Simulation summary

[r²SCAN] O-site vacancy in an amorphous InGaZnO₄ model cooled at 3 K/ps (remark: a learned potential made the glass; not checked against measurements): standard deviation over sites of the lowest single-hop barrier (charge +2, the vacancy moves) = 0.38 eV
[r2SCAN+rVV10] NiCl2(10-14), ligand transfer Cl* + HI → I* + HCl, which hands I to a top Ni atom (originally bonded to 5 Cl), 1.44 nm² cell (remark: not checked against measurements): adsorption energy before reaction (negative if bound) = -0.43 eV, reaction energy (from the separated reactants to the separated products) = -0.07 eV, reaction energy (from the separated reactants to the adsorbed products, before desorption) = -0.39 eV, desorption energy of the gaseous product = 0.32 eV
[ωB97M-V//r2SCAN+rVV10] amorphous SiO₂ film surface with an areal OH density of 4.1/nm², reaction O-H* + Hf(NMe2)4 → O-Hf(NMe2)3* + HNMe2 (Hf(NMe2)4 = tetrakis(dimethylamido)hafnium) at a full inhibitor layer of bis(dimethylamino)dimethylsilane (bound by SiMe2(NMe2)2 + H* → SiC4H12N* + C2H7N; 2.1 per nm²), less one molecule per cell,, 1.45 nm² cell (remark: not checked against measurements; one patch of a glass that a learned potential made; the reference layer relaxed to a lower form; the slab has a lower form): reaction energy (from the separated reactants to the adsorbed products) = -2.17 eV, reaction energy (from the separated reactants to the separated products) = -1.43 eV
[scalar-relativistic LDA] an isolated pair of neutral Re and Au atoms, lowest electronic state found, relative to the separate atoms (remark: not checked against measurements; lacks spin-orbit coupling, which matters here): interaction energy (1.1 Å apart) = 194.1 eV, interaction energy (1.2 Å apart) = 120.6 eV, interaction energy (1.3 Å apart) = 75.36 eV, interaction energy (1.4 Å apart) = 46.93 eV, interaction energy (1.5 Å apart) = 29.11 eV, interaction energy (1.6 Å apart) = 17.85 eV
[optB88-vdW//r2SCAN+rVV10] bare Ru(0001), reaction MoCl5 → MoCl4* + Cl* at a full inhibitor layer of pyridine (bound by pyridine → pyridine*; 2.5 per nm²), 1.57 nm² cell (remark: not checked against measurements; includes a rearrangement of the surface; the inhibitors move aside, over an unknown barrier): transition-state energy (relative to the separated reactants) = -3.82 eV, shift of the transition-state energy by the inhibitor (inhibited less uninhibited surface, each at its best site) = 1.13 eV, reaction energy (from the separated reactants to the adsorbed products) = -4.13 eV
[ωB97M-V//ωB97X-D3(BJ)] gas-phase dissociation Nb(NtBu)F → NbF + NtBu (remark: not checked against measurements): bond dissociation energy at 0 K = 5.22 eV
[GGA-PBEsol] Rh adatom on Rh-terminated Pnma Rh2Si(100), ideal cut, lowest-energy termination (remark: not checked against measurements): effective formation energy (against the bulk, stoichiometric crystal at 300 °C) = 0.56 eV
[rev-vdW-DF2] MoI₄(ads) on Si-terminated MoSi₂(112), tetragonal phase (remark: some starts fell apart, so it may be short-lived): shortest bond from adsorbate Mo to surface Si = 2.47 Å, shortest bond from adsorbate Mo to surface Mo = 3.18 Å, shortest bond from adsorbate I to surface Si = 2.65 Å, longest Mo-I bond length within the adsorbate = 2.96 Å
[GGA-PBEsol] Gd,F-codoped monoclinic Hf₀.₅Zr₀.₅O₂ (P21/c) with Gd on 6.25% of cation sites and F on 3.12% of anion sites, stress-free, one quasi-random Hf15Zr15Gd2O62F2 cell (remark: not checked against measurements): energy relative to the polar Pca21 phase = -46.8 meV per formula unit
[transition-state theory on HSE06-D3(BJ)//r2SCAN+rVV10] amorphous Al2O3 with 7.2 OH per nm², reaction O-H* + MoCl5 → O-MoCl4* + HCl at a full inhibitor layer of acetylacetone (enol) (bound by Hacac + OH* → C5H7O2* + H2O; 3.6 per nm²), less one molecule per cell,, 1.11 nm² cell, gas at 10 Pa (remark: not checked against measurements; a product has no bond to the surface, and might desorb; a surface atom is drawn up, over an unknown barrier; from a constrained structure, not a true saddle; one patch of a glass that a learned potential made; the slab has a lower form; the top may be a constrained point on the way into the layer; with estimated vibrations): log10 of the reverse rate constant in s⁻¹ (400 °C) = -1.8
[r2SCAN with HSE06 band edges] rutile stannic oxide, interstitial Cu (Cuᵢ), in the growth that favours it most, with chemical potentials relative to the elements of 0 eV for Cu (remark: a lower state may be missing; an unsure finite-size correction; not checked against measurements): formation energy with Fermi level at valence band top (charge +3) = -2.74 eV
[r2SCAN-D4/SMD//B3LYP-D4] the aqueous cleavage of the Si-N bond of SiH2(NH2)-NHSiH3 (a cluster model of hydrogen-rich nitride or polysilazane) by acid hydrolysis with H3O⁺, 3 further explicit waters, etchant at 1 mol/L, associative path (remark: this method missed its lab check; in ωB97M-V/SMD it lies below a neighboring minimum, so is no barrier from that side): Gibbs energy of the second transition state relative to the separated reactants (H transfer, 25 °C) = -18.6 kJ/mol
[HSE06-D3(BJ)//r2SCAN+rVV10] clean GaAs(001) with the c(4×4)β reconstruction, reaction GaCH3(g) → GaCH3* (adsorption of a growth species), 1.28 nm² cell (remark: not checked against measurements; includes a rearrangement of the surface): adsorption energy (negative if bound) = -2.22 eV
[rev-vdW-DF2] reaction Mo(N(CH3)2)* → Mo(CH3NCH2)* + H* on Mo(111) (remark: the barrier may be too low, as DFT didn't follow the whole path): C-H distance in the transition state (breaking bond) = 1.56 Å, magnitude of the transition state's imaginary frequency (rigid slab) = 952 cm-1, net Bader charge on the adsorbate in the transition state = -0.33 e, zero-point correction to the forward barrier = -0.14 eV
[r²SCAN] amorphous oxide of In and Ga in the atomic ratio 1:2, O atom (neighbours Ga at 1.80 Å (which has 4 O), Ga at 1.97 Å (5 O), In at 2.16 Å (6 O), In at 2.30 Å (5 O); 2.64 Å from the defect) at interstitial H (charge -1; as H on metal; nearest metals In at 1.9 Å, In at 1.9 Å, Ga at 2.7 Å, Ga at 2.8 Å and Ga at 3.3 Å) (remark: such values missed their lab check; a learned potential made the glass; usually not the lowest form at this charge; the sign means little, as η is near 1): quadrupole coupling C_Q of ¹⁷O = 2.81 MHz, field-gradient asymmetry η = 0.90
[PBE0-D3(BJ)/SMD//B3LYP-D4 with no outer waters] the aqueous conversion of [Zn(HO2)(OH)(H2O)3] (distorted trigonal bipyramidal, singlet, ligand bound by 1 O, protonated at O) to [Zn(HO2)(OH)(H2O)2] (tetrahedral, singlet, ligand bound by 1 O, protonated at O), balanced by liquid water; ligand, in any protonation state: peroxide (remark: not checked against measurements): standard Gibbs energy change at 25 °C = -7.7 kJ/mol
[RPBE//rev-vdW-DF2] decomposition of surface-bound CH₃CHCHC to surface-bound CH₂CHCHC and hydrogen adatom on Rh(211) (remark: not checked against measurements): reaction energy (each species adsorbed separately) = -0.16 eV
[r2SCAN-D4//ωB97X-D3(BJ)] gaseous RhCl2(OH), name: dichloro(hydroxo)rhodium (remark: not checked against measurements): anion vertical detachment energy = 3.44 eV
[r2SCAN+rVV10] pseudomorphic titanium on molybdenum (100) (remark: this method missed its lab check on wetting; the slab's magnetism may be an artefact): energy per atom to add monolayer 1 from the unstrained bulk metal (negative if it wets) = -1.32 eV, energy per atom to add monolayer 2 from the unstrained bulk metal = -0.01 eV, energy per atom to add monolayer 3 from the unstrained bulk metal = 0.10 eV, change in surface energy from the first monolayer, against the bulk metal = -2.14 J/m², binding energy per atom of the first monolayer against free atoms (positive if bound) = 6.19 eV, energy per atom to bury the first monolayer under the substrate's top layer = 0.97 eV
[LDA] NaCl-type Al₀.₆₇Sc₀.₃₃N with Hf on 6.25% of cation sites, compensated by 2.08% cation-site vacancies, stress-free, one quasi-random Al28Sc16Hf3N48 cell (remark: the same calculation in HSE06 missed its lab check): calculated band gap (counting any defect levels) = 0.76 eV
[rev-vdW-DF2//r2SCAN+rVV10] H-terminated Si(001)-(2×1) with nonrebonded SB steps, reaction Ge2H6(g) + H* → GeH3* + GeH4(g) (exchange with a surface group; the molecule's Ge atom gives one of its own H atoms to the leaving group, and takes the surface's) at a surface Si atom at a step's edge, 4.73 nm² cell (remark: not checked against measurements): adsorption energy before reaction (negative if bound) = -0.33 eV, reaction energy (from the separated reactants to the separated products) = 0.01 eV, reaction energy (from the separated reactants to the adsorbed products, before desorption) = -0.20 eV, desorption energy of the gaseous product = 0.21 eV
[DD-PBE0 on HSE06 geometries] beta-Si3N4 in P63/m, Ti on Si's site, charge -1, spin 1/2, about Cs symmetry, nucleus: Si with 4 N at 1.67 to 1.76 Å, 2.97 Å from the atom with the most spin: net spin on the atom (in its Voronoi cell) = 0.006 electrons
[HSE06 ΔSCF] SiO₂/4H-SiC (polar faces), added Si atom (bonded to 4 Si at 2.15 to 2.16 Å; 6.4 Å into the 4H-SiC from the interface at the Si face (0001) of 4H-SiC) at Si on C's site (charge 0; 6.4 Å into the 4H-SiC from the interface at the Si face (0001) of 4H-SiC) in a stack (remark: atoms' shifts narrowly missed their lab check; one small model of the interface; the frozen core made Si's shifts 12% too large in test molecules): core-level Si 2p binding-energy shift (relative to the mean line inside the 4H-SiC without the defect) = -3.10 eV
[transition-state theory on r2SCAN+rVV10] pristine Cu(111), reaction [C2H5O]* + Hf(OtBu)4 → OtBu* + [C2H5O]Hf(OtBu)3 (Hf(OtBu)4 = tetrakis(tert-butoxo)hafnium) at a full inhibitor layer of ethanol (bound by EtOH → C2H5O* + ½ H2; 4.7 per nm²), 1.48 nm² cell, gas at 10 Pa (remark: not checked against measurements; a surface atom is drawn up, over an unknown barrier; no saddle was found; the products lie above the transition state; with estimated vibrations): log10 of the net rate per site in s⁻¹, ignoring competing reactions (150 °C) = -16.7, log10 of the net rate per site in s⁻¹, ignoring competing reactions (250 °C) = -13.2, log10 of the net rate per site in s⁻¹, ignoring competing reactions (350 °C) = -10.9
[RPBE-D3//r2SCAN+rVV10] N₂O on fluorinated rutile TiO₂(110) (5.2 terminal F and 5.2 bridging F per nm²), coverage 0.87 per nm², intact (remark: not checked against measurements; depends on the slab's thickness; the surface is metastable, as it has a lower form): adsorption energy (negative if bound) = -0.16 eV
[r²SCAN] TiSi in Pnma, Ti on Si's site (remark: it's magnetic in only some functionals): relaxation volume (192-site supercell) = 7.8 Å³, distance from the defect atom to the nearest Si atom = 2.52 Å, displacement of the Ti defect atom from the center of its site = 0.24 Å, Bader charge of the Ti defect atom = 0.47 e, local magnetic moment of the Ti defect atom along the cell's = 0.85 μB
[r2SCAN-D4//ωB97X-D3(BJ)] gaseous Zr(NMe2)2, name: bis(dimethylamido)zirconium (remark: not checked against measurements; a ground state's spin is unsure; not a one-electron transition, so may not be a spectrum's first strong band): vertical ionization energy = 5.54 eV
[rev-vdW-DF2] SiH2Cl adsorbed on Si-terminated HfSi(210) (axes b < c < a): shortest bond from adsorbate Si to surface Hf = 2.61 Å, shortest bond from adsorbate H to surface Hf = 2.13 Å, shortest bond from adsorbate Cl to surface Hf = 2.66 Å, longest Si-H bond length within the adsorbate = 1.61 Å, Si-Cl bond length within the adsorbate = 2.33 Å
[r²SCAN] amorphous oxide with a metal composition of In:Ga:Zn = 1:2:1, Ga atom (bonded to 4 O and 1 H; to 5 O without the defect; 1.79 Å from the defect) at interstitial H (charge -1; as H on metal; nearest metals Zn at 1.6 Å, Ga at 1.8 Å, In at 3.1 Å, Ga at 3.2 Å and Ga at 3.2 Å) (remark: such values missed their lab check; a learned potential made the glass; usually not the lowest form at this charge): quadrupole coupling C_Q of ⁷¹Ga = -19.5 MHz, field-gradient asymmetry η = 0.72
[LAK ΔSCF on r2SCAN geometries] amorphous oxide with a metal composition of In:Ga:Zn = 1:1:2, In atom (neighbours O at 2.17, 2.24, 2.27, 2.31 and 2.37 Å; H at 1.76 Å; nearest metal In at 3.33 Å; 1.76 Å from the defect) at an O vacancy holding two H (charge 0; as two H on metals; the missing O was bonded to 2 In and 2 Zn; nearest metals Zn at 1.8 Å, In at 2.2 Å, In at 2.4 Å, Zn at 3.0 Å and Ga at 3.4 Å) (remark: not checked against measurements; a learned potential made the glass): core-level In 3d binding-energy shift (relative to its element's mean in the defect-free film) = 0.15 eV
[DD-PBE0] O_i in a-In₂O₃, at a site where it rests at charge 0 as a peroxide ion, with O bonded to In at 2.13 Å, and O bonded to In at 2.11 Å, In at 2.17 Å, Fermi level at the conduction band minimum, against ½O2 (remark: a learned potential made the glass; not checked against measurements, and a related check on crystals missed; one site in one model): formation energy (charge 0) = 0.88 eV
[binary-encounter-Bethe (BEB) theory on Hartree-Fock orbitals with an ωB97M-V threshold] gaseous GaMe3(NCMe), name: (acetonitrile)trimethylgallium (remark: not checked against measurements): electron-impact ionization rate coefficient (Maxwellian electrons, kT = 2 eV) = 6.7e-16 m³/s, electron-impact ionization rate coefficient (Maxwellian electrons, kT = 3 eV) = 4.5e-15 m³/s, electron-impact ionization rate coefficient (Maxwellian electrons, kT = 5 eV) = 2.7e-14 m³/s, electron-impact ionization rate coefficient (Maxwellian electrons, kT = 10 eV) = 1.3e-13 m³/s